Calculations on La2NiRh2 (Immm) with r2SCAN yield a shear modulus of 15.4 GPa, a Young's modulus (Y) of 43.9 GPa, a Poisson's ratio ν of 0.43, a calculated density of 8.69 g/cm³, a bulk modulus B of 99.3 GPa and a Ranganathan–Ostoja-Starzewski anisotropy index of 7.9.
With r2SCAN, we obtain for Pr3Ni4Ge4 (Immm) a shear modulus of 44.1 GPa, a Young's modulus (Y) of 116 GPa, a Poisson's ratio ν of 0.32, a calculated density of 7.61 g/cm³, a bulk modulus B of 108 GPa and a Ranganathan–Ostoja-Starzewski anisotropy index of 0.14.
Calculations on ScFe2B2C (I4/mmm) with r2SCAN yield a shear modulus of 84.2 GPa, a Young's modulus (Y) of 218 GPa, a Poisson's ratio ν of 0.30, a calculated density of 5.07 g/cm³, a bulk modulus B of 178 GPa and a Ranganathan–Ostoja-Starzewski anisotropy index of 2.4.
Calculations on Ta3MoMn2 (P4/mmm) with r2SCAN yield a shear modulus of 97.6 GPa, a Young's modulus (Y) of 258 GPa, a Poisson's ratio ν of 0.32, a calculated density of 13.8 g/cm³, a bulk modulus B of 243 GPa and a Ranganathan–Ostoja-Starzewski anisotropy index of 0.46.
With r2SCAN, we obtain for Pt5TlP (P4/mmm) a shear modulus of 53.7 GPa, a Young's modulus (Y) of 149 GPa, a Poisson's ratio ν of 0.38, a calculated density of 17.8 g/cm³, a bulk modulus B of 211 GPa and a Ranganathan–Ostoja-Starzewski anisotropy index of 1.9.
With r2SCAN, we obtain for CaNi4In6 (I-42m) a shear modulus of 47.5 GPa, a Young's modulus (Y) of 121 GPa, a Poisson's ratio ν of 0.28, a calculated density of 7.57 g/cm³, a bulk modulus B of 90.4 GPa and a Ranganathan–Ostoja-Starzewski anisotropy index of 0.28.
With r2SCAN, we obtain for Pd6Ge2Sb (P-62m) a shear modulus of 37.2 GPa, a Young's modulus (Y) of 103 GPa, a Poisson's ratio ν of 0.38, a calculated density of 10.5 g/cm³, a bulk modulus B of 139 GPa and a Ranganathan–Ostoja-Starzewski anisotropy index of 2.1.
With r2SCAN+rVV10, we obtain for Sr2GeP2 (P2_1/c) a shear modulus of 31.3 GPa, a Young's modulus (Y) of 77.1 GPa, a Poisson's ratio ν of 0.23, a calculated density of 4.00 g/cm³, a bulk modulus B of 47.4 GPa and a Ranganathan–Ostoja-Starzewski anisotropy index of 0.65.
Calculations on calcium iodide (P-3m1) with r2SCAN+rVV10 yield a shear modulus of 8.1 GPa, a Young's modulus (Y) of 20.4 GPa, a Poisson's ratio ν of 0.26, a calculated density of 4.05 g/cm³, a bulk modulus B of 13.7 GPa and a Ranganathan–Ostoja-Starzewski anisotropy index of 1.2. Experiment gives it a density of 3.96 g/cm³ (hexagonal).
With r2SCAN, we obtain for Co2Al9 (P2_1/c) a shear modulus of 82.7 GPa, a Young's modulus (Y) of 200 GPa, a Poisson's ratio ν of 0.21, a calculated density of 3.71 g/cm³, a bulk modulus B of 115 GPa and a Ranganathan–Ostoja-Starzewski anisotropy index of 0.12. As measured, Co2Al9 (P21/c) has a density of 3.572 g/cm³ (X-ray).
With r2SCAN+rVV10, we obtain for InAsSe (Pnma) a shear modulus of 13.1 GPa, a Young's modulus (Y) of 33.0 GPa, a Poisson's ratio ν of 0.26, a calculated density of 5.56 g/cm³, a bulk modulus B of 20.2 GPa and a Ranganathan–Ostoja-Starzewski anisotropy index of 7.3.
With r2SCAN+rVV10, we obtain for HgC4N2H4Br2 (C2/m) a shear modulus of 6.6 GPa, a Young's modulus (Y) of 17.8 GPa, a Poisson's ratio ν of 0.34, a calculated density of 4.00 g/cm³, a bulk modulus B of 18.0 GPa and a Ranganathan–Ostoja-Starzewski anisotropy index of 3.8.
With r2SCAN, we obtain for SrLaPt10 (Pmmm) a shear modulus of 76.0 GPa, a Young's modulus (Y) of 201 GPa, a Poisson's ratio ν of 0.32, a calculated density of 16.1 g/cm³, a bulk modulus B of 183 GPa and a Ranganathan–Ostoja-Starzewski anisotropy index of 0.15.
With r2SCAN, we obtain for Ta2CP (P6_3/mmc) a shear modulus of 156 GPa, a Young's modulus (Y) of 388 GPa, a Poisson's ratio ν of 0.24, a calculated density of 12.5 g/cm³, a bulk modulus B of 250 GPa and a Ranganathan–Ostoja-Starzewski anisotropy index of 0.36.
Calculations on CaSn2Bi (P4/mmm) with r2SCAN+rVV10 yield a shear modulus of 15.2 GPa, a Young's modulus (Y) of 41.3 GPa, a Poisson's ratio ν of 0.36, a calculated density of 7.29 g/cm³, a bulk modulus B of 49.6 GPa and a Ranganathan–Ostoja-Starzewski anisotropy index of 0.81.
Calculations on AgMnPdO4 (Imma) with r2SCAN+U yield a shear modulus of 30.3 GPa, a Young's modulus (Y) of 85.0 GPa, a Poisson's ratio ν of 0.40, a calculated density of 6.52 g/cm³, a bulk modulus B of 147 GPa and a Ranganathan–Ostoja-Starzewski anisotropy index of 1.5.
With r2SCAN, we obtain for Pd6Ge2Si (P-62m) a shear modulus of 52.3 GPa, a Young's modulus (Y) of 143 GPa, a Poisson's ratio ν of 0.37, a calculated density of 10.2 g/cm³, a bulk modulus B of 174 GPa and a Ranganathan–Ostoja-Starzewski anisotropy index of 1.2.
With r2SCAN, we obtain for La2YAg2 (P4/mbm) a shear modulus of 12.3 GPa, a Young's modulus (Y) of 34.0 GPa, a Poisson's ratio ν of 0.39, a calculated density of 6.63 g/cm³, a bulk modulus B of 51.2 GPa and a Ranganathan–Ostoja-Starzewski anisotropy index of 1.6.
Calculations on pyrochlore Y2Rh2O7 with r2SCAN yield a shear modulus of 93.6 GPa, a Young's modulus (Y) of 244 GPa, a Poisson's ratio ν of 0.31, a calculated density of 6.36 g/cm³, a bulk modulus B of 209 GPa and a Ranganathan–Ostoja-Starzewski anisotropy index of 0.00.
With r2SCAN, we obtain for ordered Ta0.5Nb0.5Sb2 (Cm) a shear modulus of 76.3 GPa, a Young's modulus (Y) of 185 GPa, a Poisson's ratio ν of 0.21, a calculated density of 9.23 g/cm³, a bulk modulus B of 105 GPa and a Ranganathan–Ostoja-Starzewski anisotropy index of 0.39.
Calculations on Cu4Au (C2/m) with r2SCAN yield a shear modulus of 42.9 GPa, a Young's modulus (Y) of 118 GPa, a Poisson's ratio ν of 0.38, a calculated density of 11.7 g/cm³, a bulk modulus B of 158 GPa and a Ranganathan–Ostoja-Starzewski anisotropy index of 2.5.
Calculations on TiPd4In3 (P4/mmm) with r2SCAN yield a shear modulus of 38.2 GPa, a Young's modulus (Y) of 105 GPa, a Poisson's ratio ν of 0.38, a calculated density of 10 g/cm³, a bulk modulus B of 141 GPa and a Ranganathan–Ostoja-Starzewski anisotropy index of 2.3.
Calculations on Mg2Ir2Zn (Immm) with r2SCAN yield a shear modulus of 43.6 GPa, a Young's modulus (Y) of 117 GPa, a Poisson's ratio ν of 0.34, a calculated density of 9.80 g/cm³, a bulk modulus B of 114 GPa and a Ranganathan–Ostoja-Starzewski anisotropy index of 0.87.
With r2SCAN+rVV10, we obtain for RbTaSiS5 (P-1) a shear modulus of 16.2 GPa, a Young's modulus (Y) of 40.1 GPa, a Poisson's ratio ν of 0.24, a calculated density of 3.91 g/cm³, a bulk modulus B of 21.3 GPa and a Ranganathan–Ostoja-Starzewski anisotropy index of 2.8.
With r2SCAN, we obtain for TaNbNiPt (P4mm) a shear modulus of 79.4 GPa, a Young's modulus (Y) of 213 GPa, a Poisson's ratio ν of 0.34, a calculated density of 14.1 g/cm³, a bulk modulus B of 226 GPa and a Ranganathan–Ostoja-Starzewski anisotropy index of 1.0.
Calculations on Mg2RhAg (P4/mmm) with r2SCAN yield a shear modulus of 43.1 GPa, a Young's modulus (Y) of 112 GPa, a Poisson's ratio ν of 0.30, a calculated density of 6.61 g/cm³, a bulk modulus B of 89.2 GPa and a Ranganathan–Ostoja-Starzewski anisotropy index of 1.5.
Calculations on C10H18N8O14U (P-1) with r2SCAN+rVV10 yield a shear modulus of 5.0 GPa, a Young's modulus (Y) of 13.5 GPa, a Poisson's ratio ν of 0.34, a calculated density of 2.32 g/cm³, a bulk modulus B of 13.8 GPa and a Ranganathan–Ostoja-Starzewski anisotropy index of 1.7.
Calculations on La2Mg3Ag (Pmm2) with r2SCAN yield a shear modulus of 20.7 GPa, a Young's modulus (Y) of 52.6 GPa, a Poisson's ratio ν of 0.27, a calculated density of 4.69 g/cm³, a bulk modulus B of 36.9 GPa and a Ranganathan–Ostoja-Starzewski anisotropy index of 0.31.
Calculations on Ag2VO2(AsO4) (P-1) with r2SCAN yield a shear modulus of 23.2 GPa, a Young's modulus (Y) of 62.1 GPa, a Poisson's ratio ν of 0.34, a calculated density of 5.56 g/cm³, a bulk modulus B of 53.6 GPa and a Ranganathan–Ostoja-Starzewski anisotropy index of 2.4.
With r2SCAN+rVV10, we obtain for V4MoSe10 (R3m) a shear modulus of 27.0 GPa, a Young's modulus (Y) of 67.4 GPa, a Poisson's ratio ν of 0.25, a calculated density of 5.87 g/cm³, a bulk modulus B of 34.4 GPa and a Ranganathan–Ostoja-Starzewski anisotropy index of 3.9.
With r2SCAN, we obtain for MnPt3Sb8 (R-3) a shear modulus of 55.2 GPa, a Young's modulus (Y) of 139 GPa, a Poisson's ratio ν of 0.26, a calculated density of 9.62 g/cm³, a bulk modulus B of 96.5 GPa and a Ranganathan–Ostoja-Starzewski anisotropy index of 0.36.
With r2SCAN+rVV10, we obtain for Ba6Bi2SbAs (P2_1/c) a shear modulus of 9.7 GPa, a Young's modulus (Y) of 25.7 GPa, a Poisson's ratio ν of 0.33, a calculated density of 5.12 g/cm³, a bulk modulus B of 23.9 GPa and a Ranganathan–Ostoja-Starzewski anisotropy index of 0.59.